Computed values

compound & symmetry & case & method & remark & result \\
\hline
K$_{4}$In$_{4}$As$_{3}$P & #1 & - & DFT (r2SCAN) & - & volume 30.7 Å³/atom \\
CoAu2CuSn4 & P3m1 & neutral Cu-on-Au antisite (next to 1 Au, 1 Cu and 6 Sn), 32-atom cell, from the pure elements & hybrid DFT (HSE06) & doubtful: it includes the strain energy of another functional's geometry & formation energy 0.30 eV \\